gas-phase ligand exchange Ti(N(CH3)2)2Cl2 + SiH2Cl2 → Ti(N(CH3)2)Cl3 + SiH2ClN(CH3)2 | ωB97X-D3(BJ) | entropy change at 298 K and 1 bar from the separated reactants to the singlet activated complex of step 2 of 2: -223.1 J/(mol K) | zero-point energy contribution to the transition-state enthalpy relative to the separated reactants (singlet pathway, step 2 of 2): 11.4 kJ/mol
gas-phase ligand exchange Rh(acac)(cod) + AlI3 → Rh(cod)I + Al(acac)I2, acac: acetylacetonate, cod: 1,5-cyclooctadiene | ωB97X-D3(BJ) | entropy change at 298 K and 1 bar from the separated reactants to the singlet activated complex of step 1 of 2: -195.0 J/(mol K) | zero-point energy contribution to the transition-state enthalpy relative to the separated reactants (singlet pathway, step 1 of 2): -0.6 kJ/mol